Calculated properties

DFT-r2SCAN predicts that the Ni atom at the [1-100]-axis symmetric tilt grain boundary on the (11-24) plane of hcp Ru (solute on the Ru site 1.8 Å away from the interface plane, boundary area of 0.65 nm² per solute atom) (remark: this method missed its lab check) has an energy change on moving the solute from a substitutional site in bulk Ru to the segregation site of -0.09 eV.
DFT-PBEsol gives P at the coincidence-site interface formed by Ir(111) and wurtzite-type AlN(000-1) with N termination (solute coverage 1 atom per 0.77 nm², 4:3 coincidence cell, 30° rotation, AlN strained 1% and 1%) (remark: the same calculation in r2SCAN missed its lab check; an idealized interface, with no sites tried inside the AlN; the fracture surfaces are metastable; includes a transfer of charge that parted faces wouldn't have) a free-surface minus interface segregation energy per solute atom (Rice-Wang, negative = embrittling), with the solute on the AlN fracture surface of -2.14 eV.
DFT-r2SCAN gives Al on Zn's site next to Al on Zn's site in zinc-blende ZnS (F-43m) (in its lowest form at each charge) (remark: the pair may not be bound; not checked against measurements) an Ω_rel for q = +2 with EF at the valence-band maximum of 8.0 Å^3, a relaxation volume of the defect with charge +2, electron chemical potential at the CBM of 26.7 Å^3, a lowest (most negative or least positive) strain derivative of the formation energy among defect orientations, (001) biaxial tension, charge state +2, Fermi level at the valence band maximum of -33 meV/%, an upper bound over defect orientations of the formation energy change per unit tensile biaxial strain in the (001) plane, charge +2, Fermi level at VBM of -29 meV/%, a minimum ∂E_form/∂ε over orientations, uniaxial tension along [110] with lateral relaxation, charge state +2, Fermi level at Ev of -17 meV/% and a formation energy change per unit tensile strain under [110] uniaxial stress, highest value over orientations, q = +2, EF at the valence band maximum of -14 meV/%.
r2SCAN with half a core hole gives an O atom (neighbours Ga at 1.82 Å (which has 4 O), Ga at 1.87 Å (5 O), Zn at 1.94 Å (4 O)) in In-Ga-Zn oxide (amorphous, 1:4:1 metal atomic ratio) (quenched structure 6, no defects, broadening of 1 eV, energy axis shifted so the ZnO peak matches experiment) (remark: such values missed their lab check; a learned potential made the glass) a rising-edge energy at 0.25 Mb in the O K-edge absorption spectrum of 532.42 eV, an O K-edge XAS centroid (528–548 eV) of 539.24 eV, an O K-edge XAS peak position (1st of 3 peaks) of 536.8 eV, a photon energy of O K-edge absorption peak 2 of 3 of 538.8 eV and a photon energy at the 3rd of 3 O K-edge absorption maxima of 541.5 eV.
DFT-HSE06 gives W-on-Ga substitutional defect near the amorphous HfO2/amorphous InGa3Zn2O8 heterointerface (a-InGa3Zn2O8 side, 0.9 Å from interface 2, site with 4 O nearest neighbors) (remark: one site in one model; a charge may be bound only by the small cell) a defect effective U parameter centered on charge state 0 of 0.93 eV.
DFT-HSE06 predicts that a Si–Si defect pair (Si_N–Si_N) in beta-Si3N4 (charge -1, spin 1/2, on the N site with 3 Si at a mean 1.73 Å and the N site with 3 Si at a mean 1.73 Å, about C1 symmetry, nucleus: Si with 4 N at 1.70 to 1.77 Å, 2.99 Å from the atom with the most spin) (remark: this charge is never the stable one) has a spin-up minus spin-down electron count in the atom's Voronoi cell of 0.019 electrons, a local s-channel spin population (PAW-sphere projection) of 0.005 electrons, a local p-channel spin population (PAW-sphere projection) of 0.007 electrons and a d contribution to the site's PAW-sphere spin magnetisation of 0.003 electrons.
HSE06 on r2SCAN geometries gives an O atom (bonded to 1 Ga and 2 Zn at 1.85 to 2.03 Å) in amorphous In-Ga-Zn oxide (In:Ga:Zn = 1:3:6) (defect-free, quenched sample 8) (remark: such values missed their lab check; a learned potential made the glass) a ¹⁷O NMR quadrupolar coupling parameter C_Q of 5.77 MHz.
ωB97X-D3(BJ) gives the gas-phase ligand exchange Mo((CH3)3CN)2Cl2 + Si2H6 → MoH((CH3)3CN)2Cl + SiH3SiH2Cl a distance between the Mo and Cl atoms of the reacting bond in the first reactant of 2.29 angstrom, a Mo-Cl Mayer BO (reacting bond, reactant 1) of 0.93, a first reactant's Hirshfeld charge on molybdenum of 0.70 e, a separation between the Si and H atoms of the second reactant's reacting bond of 1.49 angstrom, a Mayer bond order in reactant 2 of the Si–H bond involved in the reaction of 0.95 and a Hirshfeld charge q(Si) at the reaction centre of the second reactant of 0.2 e.
DFT-PBEsol gives Cu substituting for W at a ⟨100⟩ edge dislocation in cubic W (Im-3m, No. 229) (⟨100⟩(011) slip system, dislocation line along ⟨011⟩, one defect every 8.9 Å along the dislocation) (remark: the same calculation in r2SCAN missed its lab check) a binding energy to the dislocation (positive = attractive) of 2.15 eV.
DFT-r2SCAN predicts that a Zn atom (bonded to 4 O; 2.86 Å from the defect) at interstitial H (charge +1; as a hydroxyl; nearest metals Zn at 2.5 Å, Zn at 2.5 Å, In at 2.6 Å, Zn at 2.9 Å and Zn at 2.9 Å) in amorphous In-Zn oxide (In:Zn = 1:1) (remark: not checked against measurements; a learned potential made the glass; without the cell's charged background, about 0.2 eV higher per unit of positive charge; with the core hole its sign may differ) has an initial-state chemical shift of the Zn 1s binding energy from its mean in the defect-free film of 0.24 eV and an initial-state ΔBE(Zn 1s) vs. the same atom without the defect of 0.19 eV.
PBEsol on HSE06 geometries gives an N vacancy (charge +3; 3.4 Å into the GaN from the interface; nearest its centre are Ga at 2.4 Å, Ga at 2.4 Å and Ga at 2.4 Å) in a stack of SiO2 on GaN(1-100) (remark: atoms' shifts narrowly missed their lab check; one small model of the interface) an initial-state N 1s BE shift due to the defect for the atom with the lower of 2 distinct values 3.3 Å from its center of 1.30 eV, a mean defect-induced chemical shift of the nitrogen 1s binding energy (initial state, 2 atoms, higher-valued of 2 environments at 3.3 Å from the defect centre) of 1.44 eV and an initial-state N 1s BE with the defect minus that without it, for one atom 3.4 Å from the defect center of 1.40 eV.
DFT-r2SCAN predicts that the recoil ejection of AlF from the surface of initially clean Al(100) with 3.1 F atoms added per nm² (AlF with 3 Al-F bonds to the surface given a translational kick straight out along the normal, its Al starting 1.62 Å under the highest atom, in a 1.27 nm² cell at 0 K) (remark: this method missed its lab check on differences between elements' cohesive energies) has an unrelaxed binding energy of AlF (cost of removal as a neutral unit, all atoms fixed) of 5.97 eV.
HSE06 on r2SCAN geometries predicts that a Ga atom (bonded to 4 O at 1.82 to 1.87 Å) in In-Ga-Zn oxide (amorphous, 3:2:1 metal atomic ratio) (quenched sample no. 7, free of defects) (remark: such values missed their lab check; a learned potential made the glass; the sign means little, as η is near 1) has a gallium-71 quadrupolar coupling C_Q of 11.8 MHz.
r2SCAN+rVV10 predicts that tetragonal (P42/nmc) ZrO2 with N on 3.12% of the anion sites and Cl on 3.12% of the anion sites (stress-free, Zr32O60N2Cl2 cell) (remark: the tetragonal cell is distorted, and is tetragonal only on average) has an effective number of nearest neighbors of N of 3.8 and an average first-shell bond length of N of 2.120 angstrom.
transition-state theory on RPBE//r2SCAN+rVV10 predicts that the etch step *Sn + *OH + HF(g) + HF(g) → *Sn-F + HF(g) + H2O(g) (HF turning OH into H2O, with a second HF as the proton's relay) on hydroxylated rutile SnO2(110), with 4.7 terminal OH and 4.7 bridging OH per nm² (1.29 nm² surface cell) (remark: not checked against measurements; sensitive to the slab's thickness) has a base-10 logarithm of the first-order rate constant in s⁻¹ for reaction of the adsorbed reactant at 25 °C of -7.0, a base-10 logarithm of the first-order rate constant in s⁻¹ for reaction of the adsorbed reactant at 250 °C of 1.0 and a base-10 logarithm of the first-order rate constant in s⁻¹ for reaction of the adsorbed reactant at 600 °C of 5.2.
r2SCAN+rVV10 gives MoCl5 on bare La2O3(0001) in its hexagonal polymorph (0.83 intact molecules per nm²) a shortest bond from adsorbate Cl to surface La of 3.09 angstrom, a shortest bond from adsorbate Mo to surface O of 1.79 angstrom and a largest Mo-Cl bond length change, adsorbed minus free molecule of 0.264 angstrom.
detailed balance with unit sticking on rev-vdW-DF2 predicts that Al(Me-amd)I2 adsorbed on Al/Cu-terminated η2-CuAl(001) (axes b < c < a) (Me-amd: N,N'-dimethylacetamidinate) (remark: this method missed its lab check on binding energies) has a log10 of the rate constant for desorption in s⁻¹ at 200 °C of -7.1, a log10 of the rate constant for desorption in s⁻¹ at 300 °C of -2.1 and a log10 of the rate constant for desorption in s⁻¹ at 400 °C of 1.4.
a mean-field microkinetic model on RPBE//rev-vdW-DF2 (worse than guessing on published processes) predicts that thermally driven ALD of TiSi2 on the silicon-terminated (021) plane of its C49 polymorph (cell edges b > c > a), dosing Ti(C6H6)2 and then SiH4 (doses: 10 Pa for 2 s then 100 Pa for 10 s, with 5 s purges) (remark: this model missed its lab check; growth from the precursor alone may be false; the model has no sink for the precursor's carbon, so any that stays limits growth; no growth of TiSi2; that may be false, as this functional puts deposition too far uphill) has a net growth per cycle (GPC) of Si at 400 °C of 0.00 atoms/nm² and a net growth per cycle (GPC) of Ti at 400 °C of 0.00 atoms/nm².
HSE06 on r2SCAN+rVV10 geometries gives antipolar orthorhombic (Pbca) HfO2 doped with 6.25 cat.% Sc, charge-compensated by oxygen vacancies on 1.56% of the O sites (coherent with the (111) plane of the polar phase at -2% biaxial strain, in its own most stable orientation, one SQS supercell (Hf30Sc2O63)) (remark: not checked against measurements) a HOMO energy relative to the polar Pca2_1 film, anion-aligned of -0.12 eV and a conduction band minimum relative to that of the polar Pca21 film (aligned at the anions) of 0.07 eV.
r2SCAN+rVV10 predicts that the 7-cation-layer free-standing (0001) slab of hexagonal wurtzite ZnO (P63mc) (2 H⁺ on the negative surface balanced by as many OH⁻ on the positive surface, adsorbed in a 36 Å² (2×2) cell) (remark: not checked against measurements) has an average bond length of 4-fold coordinated O at the positive polar surface of 1.98 angstrom, a mean Bader charge qB of μ_4-O at the surface on the positive side of the polarization of -1.26 e, a mean metal–OH distance for OH bonded to 3 metal atoms at the positive polar face of 2.17 angstrom and a mean net charge from Bader analysis of OH with 3 cation neighbours on the polarisation's positive face of -0.70 e.
DD-PBE0 on HSE06 geometries predicts that Au on a lattice site (Au_Ge) in diamond-cubic Ge (Fd-3m, No. 227) (at the measured lattice, charge -2, spin 1/2, about Cs symmetry, nucleus: Ge with 4 Ge at 2.45 to 2.46 Å, 4.05 Å from the atom with the most spin, mean of 2 alike) (remark: sensitive to the k-mesh) has a spin-up minus spin-down electron count in the atom's Voronoi cell of 0.031 electrons.
r2SCAN on HSE06 geometries gives a substitutional Zr impurity at the Al site (Zr_Al) in w-AlN (charge 0, spin 1/2, about Cs symmetry, nucleus: Al with 4 N at 1.85 to 1.90 Å, 3.2 Å from the atom with the most spin, mean of 2 alike) a spin-up minus spin-down electron count in the atom's Voronoi cell of 0.007 electrons.
transition-state theory on r2SCAN on r2SCAN+rVV10 geometries gives one HF molecule in SiOₓ (amorphous, x = 1.75, cell formula Si40O70) (remark: not checked against measurements; the glass is a bond-switching model; may hold only below about 10^3 Pa; uncertain by an order of magnitude or more; a real film may be far more permeable; in some cells one of the path's saddles is unconfirmed, so the barrier may be too low) a lg P at 25 °C (permeability P in mol/(m·s·Pa), dilute permeant, median over 5 cells) of -19.9.
PBEsol on r2SCAN geometries predicts that an extra Ir atom in amorphous MgAl2O4 (charge 0, mean over cells) (remark: not checked against measurements; a learned potential made the glass; a lower path may be missing) has an overall barrier to travel 10 Å from the most stable position of 2.52 eV.